DFT results

HSE06-D3//r2SCAN+rVV10 gives SiH₂Cl₂ adsorbed at the bare (110) facet of GaSb (molecularly adsorbed at 0.63 per nm²) (remark: the same calculation in r2SCAN+rVV10 missed its lab check; at best metastable, as a reacted form is lower in r2SCAN+rVV10) an electronic adsorption energy ΔE_ads, exothermic negative of -0.66 eV.
r2SCAN+rVV10 with HSE06 band edges gives a substitutional tin impurity at the selenium site in orthorhombic Sb₂Se₃ [Pnma] (Wyckoff 4c, CN = 3 (Sb), d_avg = 2.87 Å) (remark: a lower state may be missing) a charge-state transition level (−2/0) referenced to the VBM of 1.11 eV and a charge-state transition level (−2/0) under the CBM of 0.30 eV.
r2SCAN on HSE06 geometries gives Ca on Hf's site next to W on Hf's site in monoclinic HfO2 [P21/c] (charge +1, spin 1/2, about C1 symmetry, nucleus: O with 3 Hf at 2.04 to 2.19 Å, 2.8 Å from the atom with the most spin) (remark: this charge is never the stable one; the sign means little, as η is near 1) a ¹⁷O quadrupolar coupling constant C_Q of -1.50 MHz.
PBEsol ΔSCF on r2SCAN+rVV10 geometries predicts that an N atom (in C8H25N4Ti; bonded to 2 C and Ti; accepting an H bond from O; one of 3 alike) of reacted Ti(NMe2)4 (turned into C8H25N4Ti (with H from the slab, on O)) on hydroxylated anatase TiO₂(001) surface (4.7 terminal OH/nm²) (surface coverage 0.78 nm⁻²) (remark: not checked against measurements; the real surface's full reconstruction is left out; other products may be lower) has a N 1s BE shift (ref. N bonded to 2 C and Ti in TDMAT gas) of 0.64 eV.
DFT-r2SCAN gives polar orthorhombic (Pca21) Hf₀.₅Zr₀.₅O₂ with Mg on 6.25% of the cation sites and compensating vacancies on 3.12% of the O sites ((111) film, +2% biaxial strain, Hf₁₅Zr₁₅Mg₂O₆₂ SQS cell, homogeneous polarization switching via the tetragonal phase) (remark: the same calculation in r2SCAN+rVV10 missed its lab check; the tetragonal structure is distorted; real films switch at far lower fields) an intrinsic coercive field from the maximum slope of the switching path, forward of 11.1 MV/cm and an intrinsic coercive field for backward switching, from the steepest slope of the energy path of 8.9 MV/cm.
transition-state theory on rev-vdW-DF2//r2SCAN+rVV10 predicts that the reaction O-Zr(C5H5)(NMe2)2* + H2O2 → O-Zr(C5H5)(NMe2)(OOH)* + HNMe2 (co-reactant's ligand exchange; following O-H* + ZrCp(NMe2)3 → O-Zr(C5H5)(NMe2)2* + HNMe2; the grafted Zr is bonded to one O of the surface) on OH-terminated α-cristobalite SiO₂(101) with 4.9 OH nm⁻² as single silanols (lateral cell size 1.63 nm²) (remark: r2SCAN+rVV10 missed its lab check on barriers; a barrierless path may exist; a lower path may exist) has a base-10 logarithm of the forward reaction rate (s⁻¹ per vacant site) for the gaseous reactant at 1 Torr and 200 °C of 4.7, a base-10 logarithm of the forward reaction rate (s⁻¹ per vacant site) for the gaseous reactant at 1 Torr and 300 °C of 4.0 and a base-10 logarithm of the forward reaction rate (s⁻¹ per vacant site) for the gaseous reactant at 1 Torr and 400 °C of 3.5.
DFT-r2SCAN gives Ti-doped tetragonal Hf₀.₅Zr₀.₅O₂ (P42/nmc) with 12.5% of the cation sites substituted (in-plane cell vectors of the polar phase's (001) plane scaled by -2% biaxial strain, own orientation of lowest energy, one special quasi-random Hf₁₄Zr₁₄Ti₄O₆₄ cell) (remark: not checked against measurements; the tetragonal cell is distorted, and is tetragonal only on average) a smallest of the three pseudocubic lattice parameters of 4.909 angstrom, an intermediate edge length of the pseudocubic cell of 5.161 angstrom and a longest pseudocubic lattice constant of 5.305 angstrom.
r2SCAN-D4//ωB97X-D3(BJ) predicts that the gas-phase ligand exchange TaH3(CH3O)2 + SiH4 → TaH4(CH3O) + SiH3OCH3 (remark: not checked against measurements; the saddle lies below the separated products) has a singlet TS enthalpy relative to isolated reactants (T = 298 K) of 48.4 kJ mol⁻¹.
LAK on r2SCAN geometries gives an In atom (bonded to 4 O; 3.36 Å from the defect) at interstitial H (charge -1; as a hydroxyl; nearest metals Zn at 2.5 Å, In at 2.8 Å, In at 3.0 Å, In at 3.1 Å and Zn at 3.2 Å) in amorphous In-Ga-Zn oxide (In:Ga:Zn = 2:1:2) (remark: such values missed their lab check, which had only other elements; a learned potential made the glass; metals trap two of the electrons, and in HSE06 such forms are almost never as stable as charge +1) a nuclear quadrupole interaction constant C_Q(¹¹⁵In) of 224 MHz.
DD-PBE0 on HSE06 geometries gives Nb on Zr's site next to Sc on Zr's site in monoclinic ZrO2 [P21/c] (charge -1, spin 1/2, about C1 symmetry, nucleus: Sc with 7 O at 2.07 to 2.32 Å, part of the defect, 3.87 Å from the atom with the most spin) (remark: transition-metal guests' couplings missed their lab check) an isotropic component of the ⁴⁵Sc hyperfine interaction of 3.97 MHz and a (A_∥ − a_iso)/2 for the ⁴⁵Sc nucleus of 0.74 MHz.
RPBE//r2SCAN+rVV10 gives the reaction N-H* + Cu(hfac)2 → N-Cu(hfac)* + Hhfac (first ligand exchange) on β-phase Si₃N₄(0001) with surface group densities of 6.0 nm⁻² (NH₂) and 6.0 nm⁻² (NH) (lateral cell area of 1.50 nm²) (remark: r2SCAN+rVV10 missed its lab check on barriers) an activation energy with respect to the adsorbed reactant of 1.39 eV, a transition-state energy relative to the separated reactants of 1.73 eV and a reverse barrier from the adsorbed products of 0.49 eV.
r2SCAN+rVV10 gives the reaction O-H* + SiCl4 → O-SiCl3* + HCl (first ligand exchange) on hydroxylated β-Ga₂O₃ (010) with 5.8 on-top OH/nm² and 5.8 bridging OH/nm² (lateral cell size 1.37 nm²) a calculated thin-slab band gap including surface states before the reaction of 3.40 eV and a calculated E_gap (thin slab, incl. surface states, after reaction, any gas product removed) of 3.42 eV.
DFT-r2SCAN predicts that a Ga atom (bonded to 4 O; 2.08 Å from the defect) at an O vacancy (charge +2; the missing O was bonded to 2 In and 1 Ga; nearest metals Ga at 2.1 Å, In at 2.3 Å, In at 3.2 Å, In at 3.2 Å and Zn at 4.0 Å) in InGaZnO₄ (amorphous, low density, 4.75 g/cm³) (remark: not checked against measurements; a learned potential made the glass; includes a lasting rearrangement of the glass; without the cell's charged background, about 0.2 eV higher per unit of positive charge; with the core hole its sign may differ) has an initial-state Ga 1s core-level shift (CLS) from the mean Ga binding energy in the defect-free film of 0.31 eV and an initial-state gallium 1s core-electron binding energy minus that of the same atom without the defect of 0.24 eV.
DFT-r2SCAN gives an O atom (neighbours Ga at 1.86 Å (which has 5 O), Ga at 1.90 Å (5 O), In at 2.27 Å (6 O)) in amorphous phase of In-Ga-Zn-O with 3:2:1 cation stoichiometry (defect-free, melt-quenched sample 8) (remark: not checked against measurements; a learned potential made the glass) an initial-state O 1s core-level shift (CLS) from the mean O binding energy in the defect-free film of -0.54 eV.
DFT-HSE06 gives Ag on Mo's site in free-standing monolayer 2H-MoTe2 (remark: such values missed their lab check) a charge-state transition level (0/+1) referenced to the VBM of 0.27 eV, a donor ionization energy (0/+1) of 1.30 eV, an ε(+1/0) vs. vacuum of -4.95 eV, an acceptor ionization energy (−1/0) of 0.94 eV, a charge-state transition level (−1/0) under the CBM of 0.63 eV and an ε(0/-1) vs. vacuum of -4.27 eV.
r2SCAN+rVV10 gives WSe₂ [P6₃/mmc] (2H, (101̄0)[1̄21̄0] shear, all other stress components relaxed) a bond distance r_W–Se (bond with the largest elongation, shear strain 0%) of 2.531 angstrom, a bond distance r_W–Se (bond with the largest elongation, shear strain 1.4%) of 2.537 angstrom, a bond distance r_W–Se (bond with the largest elongation, shear strain 3.5%) of 2.545 angstrom, a bond distance r_W–Se (bond with the largest elongation, shear strain 7%) of 2.559 angstrom, a bond distance r_W–Se (bond with the largest elongation, shear strain 10.5%) of 2.573 angstrom and a bond distance r_W–Se (bond with the largest elongation, shear strain 14%) of 2.586 angstrom.